DFT results

wurtzite ZnO (P63mc), interstitial N / r2SCAN with HSE06 band edges (remark: a lower state may be missing) / zero phonon line (hole capture at charge 0) 1.96 eV / relaxation energy (hole capture at charge 0) 0.84 eV / mean phonon energy (hole capture at charge 0) 82 meV / lower bound on the Huang Rhys factor (hole capture at charge 0) 10.2 / classical barrier to nonradiative capture (hole capture at charge 0) 0.38 eV / emission width at 300 K (hole capture at charge 0) 0.64 eV
Ge wet-etch step modeled by Ge-Ge cleavage of the GeF3-GeH3 cluster with F⁻(aq), 3 additional explicit water molecules, 1 M etchant, associative mechanism / PBE0-D3(BJ)/SMD//B3LYP-D4 (remark: this method missed its lab check; ωB97M-V's barriers for Ge and SiGe are far above those from measured etch rates) / Gibbs energy barrier at 25 °C (largest rise from the reactants or any minimum reached first) 138.3 kJ/mol / log10 of the Eyring rate per bond in s⁻¹ (25 °C, 1 mol/L of etchant) -11.4
gas-phase DEA channel Hf(GeH3)Cl3 + e⁻ → HfCl3⁻ + GeH3 / PBE0-D3(BJ)//ωB97X-D3(BJ) (remark: not checked against measurements) / thermochemical threshold energy at 0 K 1.42 eV
Cl substituting for Al at the metastable form of the coincidence interface of IrAl(110) with O-terminated α-quartz SiO2(0001), most stable site, one solute atom per 1.27 nm², matched at 10:6 surface cells, rotated by 0°, SiO2 strained by 1.4% and -0.6% / r²SCAN (remark: an idealized interface, with no sites tried inside the SiO2; the partner has distorted; the clean interface may be only metastable; the host has moments that may be an artifact) / shortest Cl-Ir distance from the solute 2.38 Å / shortest Cl-O distance from the solute 2.99 Å / shortest Cl-Al distance from the solute 3.09 Å / shortest Cl-Si distance from the solute 3.18 Å / Bader charge of the Cl solute -0.44 e / Voronoi volume of the Cl solute 21.0 Å³
low-density amorphous structure of InGaZnO4 at 5.24 grams per cubic centimetre, Zn atom (bonded to 4 O; 3.06 Å from the defect) at an O vacancy (charge +2; the missing O was bonded to 2 In and 2 Zn; nearest metals Zn at 2.3 Å, In at 2.5 Å, Zn at 3.1 Å, Ga at 3.3 Å and In at 3.3 Å) / r²SCAN (remark: such values missed their lab check; a learned potential made the glass) / quadrupole coupling C_Q of ⁶⁷Zn -33.0 MHz / field-gradient asymmetry η 0.66
Mo(110)-(2×1) with 0.5 ML of O in threefold hollow sites, N atom (bonded to 2 C and Sn; one of 2 alike) of intact adsorbed Sn(NMe2)4, surface concentration Γ = 0.89 nm⁻² / r2SCAN ΔSCF on r2SCAN+rVV10 geometries (remark: not checked against measurements; the hole is probably overscreened in this small cell) / core-level N 1s binding-energy shift (relative to N bonded to 2 C and Sn in gaseous Sn(NMe2)4, after adding the adsorbate-free surface's work function) -0.41 eV / final-state (screening) part of the N 1s shift (relative to N bonded to 2 C and Sn in gaseous Sn(NMe2)4, after adding the adsorbate-free surface's work function) -1.42 eV
5-layer stack of BN in Ab Ba Ac Cb Bc stacking, stacking notation starts at the bottom, capitals mark anions / r2SCAN+rVV10 / spacing between the facing atomic planes of layers 1 and 2 (from the bottom) 3.285 Å / spacing between the facing atomic planes of layers 2 and 3 (from the bottom) 3.261 Å / spacing between the facing atomic planes of layers 3 and 4 (from the bottom) 3.265 Å / spacing between the facing atomic planes of layers 4 and 5 (from the bottom) 3.289 Å
Ru(0001)-(2×2) with 0.25 ML of O in hcp sites, N atom (in FN; bonded to F, and to 3 Ru of the surface) of reacted NF3 (split into FN (on Ru) and 2 × F (on Ru)), surface concentration Γ = 0.99 nm⁻² / PBEsol ΔSCF on r2SCAN+rVV10 geometries (remark: not checked against measurements; other products may be lower) / core-level N 1s binding-energy shift (relative to N bonded to 3 F in gaseous NF3, after adding the adsorbate-free surface's work function) -9.53 eV
hydroxylated monoclinic HfO2(001), with 7.6 bridging OH per nm², recoil ejection of OH from the surface, one run with OH recoiling as a unit at an initial 7.952 eV along the outward normal, bound to the surface by 2 O–Hf bonds, its O starting 0.51 Å below the uppermost atom, 1.06 nm² supercell at 0 K / r2SCAN molecular dynamics / magnetic moment within the OH's atomic spheres (at 56.94 fs) 0.36 μB
an isolated pair of neutral Ne and Mn atoms, lowest electronic state found, the interaction energy over the bare nuclei's repulsion / scalar-relativistic r2SCAN (remark: not checked against measurements) / screening function (1.5 Å apart) 0.00211 / screening function (1.6 Å apart) 0.00147 / screening function (1.8 Å apart) 0.000779 / screening function (2 Å apart) 0.000463 / screening function (2.2 Å apart) 0.000302 / screening function (2.4 Å apart) 0.000206
OH_ads → H_ads + O_ads on the Si termination of C49-TiSi2(021) (unit cell with a < c < b) / rev-vdW-DF2 (remark: not checked against measurements) / reaction energy (each species adsorbed separately) -0.40 eV
w-GaN:La with La at 4.17% of cation sites, cell and ions relaxed to zero stress, single Ga46La2N48 SQS cell / DFT-LDA (remark: not checked against measurements) / static permittivity perpendicular to c (at fixed strain) 10.56 / static permittivity along c (at fixed strain) 11.67